Simulation summary

Within DFT-PBE, PdTe2 in P-3m1, no. 164 (at a pressure of 8 GPa) is found to have a density of states within about 0.2 eV of the Fermi energy of 0.451 states/eV per atom and a mean Fermi velocity ⟨vF⟩ of 7.222 10⁵ m/s. Within DFT-PBEsol, ordered Na0.5Li0.5Cl0.5I0.5 in P4/mmm, no. 123 is found to have a formation energy of -1.58 eV atom⁻¹. CrN in I4/mmm (on the lattice of MoN) was studied in LDA (VWN) (remark: doubtful), where its density of states within about 0.2 eV of the Fermi energy equals 0.766 states/eV per atom and its mean Fermi velocity ⟨vF⟩ equals 3.425 10⁵ m/s. Within PW91, WTiLi2O6 in R3, no. 146 (at a pressure of 9 GPa) is found to have an average volume per atom of 10.0 Å^3/atom. Within DFT-PBE, ordered Zr0.5Ti0.5Si2 in Amm2, no. 38 is found to have a density of states within about 0.2 eV of the Fermi energy of 0.237 states/eV per atom. Al5P4As in Imm2 (-3% uniaxial strain along [100], other dimensions held) was studied in DFT-PBEsol (remark: doubtful), where its electron effective mass m* equals 0.32 m₀. ordered Ta0.5Nb0.5P in Pmm2, no. 25 (under uniaxial strain of +0.8% in the [010] direction) was studied in DFT-PBE, where its average volume per atom equals 16.0 Å^3/atom. Within DFT-PBE, Al3PAs2 in Imm2, no. 44 (remark: without LO-TO splitting) is found to have a top zone-centre optical mode of 408 cm-1. Within DFT-r2SCAN, AlGa3In2As6 in P3m1, no. 156 (ε_biax = -0.5% in the (0001) plane) is found to have an E_strain of 0.644 meV atom⁻¹ and a ⟨σ∥⟩ (tension positive) of -0.755 GPa. Sn2CuAu in Imm2, no. 44 (ε_biax = -3% in the (100) plane) was studied in DFT-PBE, where its unit-cell edge length a equals 4.494 angstrom, its lattice parameter b equals 10.37 angstrom, its lattice constant c equals 7.215 angstrom, its mass density equals 9.834 g/cm³, its average nearest-neighbor distance equals 2.641 angstrom and its shortest Au–X distance (X in the first shell) equals 2.591 angstrom. Within DFT (LDA), a nanosheet of Sn3PbO4 (+1.2% uniaxial strain along the shortest lattice vector) (remark: doubtful) is found to have a valence band maximum below the vacuum level of 4.88 eV. SnTi2CdO6 in R3, no. 146 was studied in DFT-PBEsol, where its formation energy equals -2.33 eV atom⁻¹. Within DFT-PBE, cubic perovskite ZrPbO3 is found to have a theoretical band gap Eg of 2.34 eV. hexagonal WC in P-6m2 was studied in DFT (LDA), where its density of states within about 0.2 eV of the Fermi energy equals 0.147 states/eV per atom. Within WC, InCsO2 in P63/mmc, no. 194 (at a pressure of 8 GPa) is found to have an electron effective mass m* of 0.30 m₀. Within PET-OMAD-S (machine-learned potential), Al2In4P5Sb in Pm, no. 6 is found to have a formation energy of -0.26 eV atom⁻¹.